First-principles data

When an O atom (bonded to 2 In and 1 Zn; 2.79 Å from the defect) at an O vacancy holding one H (charge -1; as H on metal; the missing O was bonded to 1 In, 2 Ga and 1 Zn; nearest metals Zn at 1.6 Å, In at 2.0 Å, Ga at 2.3 Å, In at 3.2 Å and Ga at 3.4 Å) in low-density amorphous InGaZnO4 (5.24 g/cm³) is calculated with r2SCAN meta-GGA (remark: such values missed their lab check; a learned potential made the glass; it may ionize in a larger cell; metals trap two of the electrons, and in HSE06 such forms are almost never as stable as charge +1), the electric quadrupole coupling constant C_Q of the O-17 nucleus is 4.39 MHz and the EFG tensor asymmetry is 0.69.
When the reaction Mo(MeCp)(CO)2(NO) → Mo(MeCp)(CO)(NO)* + CO* (Mo(MeCp)(CO)2(NO) = dicarbonyl(methylcyclopentadienyl)(nitrosyl)molybdenum) on Co (0001), bare (0.84 nm² supercell) is calculated with r2SCAN+rVV10 (remark: this method missed its lab check on barriers; a higher saddle may lie on the way), the transition-state energy relative to the adsorbed state is 0.40 eV and the ΔE‡ relative to the separated reactants is -2.85 eV.
We ran transition-state theory on optB88-vdW//r2SCAN+rVV10 on the reaction HfCl4 → HfCl3* + Cl* on Cu (100), bare (at a gas pressure of 10 Pa, in a 1.01 nm² simulation cell) (remark: r2SCAN+rVV10 missed its lab check on sticking probabilities; the product can fall back, so it assumes a further step that takes 1 s) and found that its log10(r_net / s⁻¹) per site at 150 °C, competing reactions neglected is -1.9, its log10(r_net / s⁻¹) per site at 250 °C, competing reactions neglected is -3.7, its log10(r_net / s⁻¹) per site at 350 °C, competing reactions neglected is -5.0 and its log10(r_net / s⁻¹) per site at 450 °C, competing reactions neglected is -6.0.
When tetrakis(ethylmethylamido)hafnium adsorbed on a full inhibitor layer of bis(dimethylamino)dimethylsilane (bound by SiMe2(NMe2)2 → SiC6H17N2* + ½ H2; 1.9 per nm²), less one molecule per cell, on Ru (0001), bare (1.57 nm² supercell) is calculated with transition-state theory on r2SCAN+rVV10 (remark: not checked against measurements; with estimated vibrations), the kB T² d ln k_des/dT for molecular desorption at 250 °C is 1.31 eV, the log10 of the pre-exponential factor for molecular desorption in s⁻¹ at 250 °C is 20.4, the log10 of the molecular desorption rate constant in s⁻¹ at 150 °C is 4.8, the log10 of the molecular desorption rate constant in s⁻¹ at 250 °C is 7.8 and the log10 of the molecular desorption rate constant in s⁻¹ at 350 °C is 9.8.
When β-phase Ga2O3 (C2/m) at a doping level of 3.2×10²¹ cm⁻³ (Zr substituting for 8.33% of the Ga atoms) (charge-neutral periodic doping, site bonded to 6 oxygen atoms, cell fixed to the undoped r2SCAN lattice, no spin-orbit interaction) is calculated with HSE06 on r2SCAN geometries (remark: this method missed its lab check), the calculated dopant-induced band-gap change ΔEg between host-derived band edges is 0.011 eV.
When the gas-phase dissociative ionization e⁻ + TeH(vinyl) → Te(vinyl) + H⁺ + 2 e⁻ is calculated with PBE0-D3(BJ)//ωB97X-D3(BJ) (remark: not checked against measurements), the thermodynamic threshold (T = 0 K) is 16.22 eV.
When one Al atom filling a single Si vacancy 2.5 Å beneath the Ni/Si-terminated (111) facet of NiSi (shortest axis b, longest axis c) is calculated with rev-vdW-DF2, the height of Al relative to the top atomic plane of the clean surface is -2.37 Å, the distance of Al from the ideal lattice position is 0.12 Å, the r(Al–nearest Ni) is 2.32 Å, the r(Al–nearest Si) is 2.68 Å, the Bader charge of the aluminum atom is 1.77 e and the maximum host-atom displacement Δr_max is 0.21 Å.
We ran transition-state theory on r2SCAN+rVV10 on the reaction Si-Si + NH3 → Si-NH2 + H-Si of one molecule with one Si-Si bond in a-SiOₓ (x = 1.5, Si44O66 model) (for a typical Si–Si bond of 2.29 Å, with 2 O and 2 Si neighbors on the attacked atom and 1 O and 3 Si on the leaving atom, whose other bonds make angles of 101°, 104° and 110° with this bond) (remark: not checked against measurements; the glass is a bond-switching model; other bonds change too; may be several orders of magnitude too high; no tunnelling or back reaction) and found that its lg k at 25 °C (rate constant k in s⁻¹, reactant molecule already beside the bond) is -42.8 and its log10 per-bond rate (s⁻¹, equilibrated with 1 bar of gas, 25 °C) is -42.8.
When Cl in place of one Ti atom 4.2 Å below the TiN(100) surface is calculated with rev-vdW-DF2 (remark: this method missed its lab check on pure metals; run without spin, though it may be magnetic), the Cl-for-Ti substitutional energy with μ(Cl) = E(HCl, gas) − ½E(H2, gas) and μ(Ti) = E(solid Ti) per atom is 8.76 eV.
When the Ni-Al pair (Ni_i–Al_Si) in diamond cubic elemental silicon (charge 0, spin 1/2, about Cs symmetry, nucleus: Al with 1 Ni at 2.36 Å and 4 Si at 2.39 to 2.56 Å, part of the defect, 2.36 Å from the atom with the most spin) is calculated with PBEsol on HSE06 geometries (remark: the isotropic part lacks core polarization), the a_iso(²⁷Al) is 7.86 MHz and the ²⁷Al dipolar hyperfine coupling b (A∥ = a_iso + 2b) is 9.94 MHz.
We ran r2SCAN meta-GGA on Cl trapped at a vacancy of Os in OsAl (Pm-3m) (Cl next to 8 Al and 5 Os) (remark: not checked against measurements) and found that its binding energy of interstitial chlorine to the vacancy excluding ZPE (positive for attraction) is 4.47 eV and its interstitial Cl–vacancy binding energy including zero-point energy (positive = attractive) is 4.51 eV.
When the electron-induced heterolysis Ga(OAc)2 → Ga(OAc)⁺ + OAc⁻ in the gas phase is calculated with r2SCAN-D4//ωB97X-D3(BJ) (remark: not checked against measurements), the thermodynamic threshold (T = 0 K) is 8.15 eV.
We ran r2SCAN ΔSCF on HSE06 geometries on an Al atom (bonded to 2 N at 1.79 to 1.85 Å and 3 O at 1.82 to 1.99 Å; 1.3 Å into the amorphous Al2O3 from the interface) in a stack of amorphous Al2O3 on amorphous Si3N4 (remark: atoms' shifts narrowly missed their lab check; one small model of the interface; the frozen core made Al's shifts 12% off in test molecules) and found that its aluminum 2p binding energy minus its average over the interior of the amorphous Al2O3 layer is -0.86 eV.
When tantalum substituted for one aluminum atom 2.7 Å beneath the aluminum-terminated (110) surface of gamma TiAl (indices in the basis of the four-atom cell's lattice vectors) is calculated with BEEF-vdW on rescaled rev-vdW-DF2 geometries (remark: the same calculation in rev-vdW-DF2 missed its lab check on pure metals), the Ta-for-Al substitution energy vs. solid tantalum and aluminum is 1.17 eV and the E_seg (vs. equivalent site 5.5 Å deep, negative when this site is preferred) is 0.09 eV.
We ran ωB97M-V/SMD//B3LYP-D4 with no outer waters and a literature proton hydration energy on the reaction [Hg(OH)(H2O)2]⁺(aq) ⇌ [Hg(OH)2(H2O)](aq) + H⁺(aq) (remark: this method missed its lab check; the method's mean absolute error on like measurements is 4.1 log units) and found that its acid dissociation constant (pKa) at 25 °C is -2.4 and its ΔG°_rxn(25 °C) is -13.8 kJ mol⁻¹.
When the Zr vacancy on Al/Zr-terminated L12 Zr3Al(100) (top atoms shifted to the lowest form found in the cut's own cell) is calculated with RPBE + transition-state theory with r2SCAN vibrations (remark: the same calculation in r2SCAN missed its lab check on pure metals' adatoms; uses lower magnetic states in which it wasn't relaxed), the log₁₀(Dd / cm² s⁻¹) at 300 °C is -16.8, the log10 of the mass-transfer surface diffusivity δs·Ds in cm^3/s at 100 °C, stoichiometric composition is -51.4, the log10 of the mass-transfer surface diffusivity δs·Ds in cm^3/s at 300 °C, stoichiometric composition is -36.2 and the log10 of the mass-transfer surface diffusivity δs·Ds in cm^3/s at 400 °C, stoichiometric composition is -32.0.
We ran optB88-vdW//rev-vdW-DF2 on the reaction N2H4* → NH2NH* + H* on Rh(111) precovered with 7.9 NH per nm² (1.01 nm² cell) (remark: the same calculation in rev-vdW-DF2 missed its lab check on clean surfaces' barriers; the layer rearranges into a higher form than its reference, and a lower one may exist) and found that its activation barrier relative to the adsorbed reactant is 1.29 eV, its Ea,rev (from separately adsorbed products) is 0.46 eV, its Ea,app (from the gas-phase reactant) is 0.75 eV and its transition-state energy relative to that on the clean surface, both referenced to the gas phase is 1.41 eV.
We ran rev-vdW-DF2 on surface-bound CH3C on (210)-oriented HfSi (silicon termination, axial lengths b < c < a) (remark: this method missed its lab check) and found that its ΔE_form (ref. CH4(g) and H2(g)) is 1.63 eV.
We ran DFT (PBEsol) on Ga-doped monoclinic Hf0.5Zr0.5O2 (P21/c) with Ga on 6.25% of cation sites and charge-compensating vacancies on 1.56% of O sites (in-plane cell vectors of the polar phase's (111) plane scaled by -2% biaxial strain, own orientation of lowest energy, one special quasi-random Hf15Zr15Ga2O63 cell) (remark: not checked against measurements; the monoclinic phase is strongly distorted) and found that its shortest edge length of the pseudo-cubic unit cell is 5.029 Å, its bpc (apc ≤ bpc ≤ cpc) is 5.150 Å and its longest pseudocubic axis is 5.324 Å.
We ran r2SCAN+rVV10 on the reaction O-H* + Ru(dmbd)(CO)3 → O-Ru(CO)3(dmbd·H)* (Ru(dmbd)(CO)3 = tricarbonyl(2,3-dimethylbutadiene)ruthenium) at a full inhibitor layer of (dimethylamino)trimethylsilane (bound by SiMe3(NMe2) + H* → SiC3H9* + C2H7N; 2.8 per nm²), less one molecule per cell, on a-SiO2 (4.1 OH/nm²) (1.45 nm² supercell) (remark: one patch of a glass that a learned potential made; the slab has a lower form) and found that its Bader partial charge on the reacting O atom in the transition-state structure is -1.45 e, its Bader partial charge on the reacting H atom in the transition-state structure is 0.46 e, its Bader partial charge on the reacting Ru atom in the transition-state structure is 1.07 e and its Bader partial charge on the reacting C atom in the transition-state structure is -0.37 e.
We ran ωB97M-V//PBE0-D3(BJ) on the gas-phase reaction SiH2(NMe3) → SiH2 + NMe3 (remark: not checked against measurements) and found that its BDE at 298 K is 138.3 kJ mol⁻¹, its reaction Gibbs energy, ΔrG, at T = 298 K and p = 1 bar is 92 kJ mol⁻¹, its reaction Gibbs energy, ΔrG, at T = 500 K and p = 1 bar is 61 kJ mol⁻¹ and its reaction Gibbs energy, ΔrG, at T = 700 K and p = 1 bar is 31 kJ mol⁻¹.
We ran transition-state theory on r2SCAN+rVV10 on the reaction Ge2H6 → GeH2(GeH3)* + H* on bare Ge(100) in the p(2×2) buckled-dimer reconstruction (at a gas pressure of 10 Pa, in a 1.28 nm² simulation cell) (remark: this method missed its lab check on sticking probabilities; a lower path may exist; with estimated vibrations) and found that its kB T² d ln k/dT for the reaction from the adsorbed state at 250 °C is 0.46 eV, its log10 of the prefactor of the reaction from the adsorbed state in s⁻¹ at 250 °C is 14.2, its base-10 logarithm of the unimolecular rate constant from the adsorbed state in s⁻¹ at 250 °C is 9.7, its log10 of the back-reaction rate constant in s⁻¹ at 250 °C is -1.6 and its base-10 logarithm of the per-site forward rate in s⁻¹ at 250 °C, assuming no reverse reaction is 3.1.
When a C atom (bonded to H, C and N; one of 2 alike) of gaseous 1,3-dimethylimidazol-2-ylidene (IMe) (single molecule in vacuum) is calculated with r2SCAN+rVV10, the bonded C–H distance is 1.08 Å, the d(C–C) is 1.35 Å and the bonded C–N distance is 1.38 Å.
When the H-Sc pair (H_i–Sc_Hf) in HfZrO4 (hafnium zirconate) (Pc, #7) (polar orthorhombic polymorph, Hf/Zr ordered in alternate (001) layers, net charge 0, local symmetry C1) is calculated with RPBE at r2SCAN's lattice, the H–O bond length at the defect is 0.977 Å and the d(H···O) from the defect H to the closest acceptor it faces is 2.045 Å.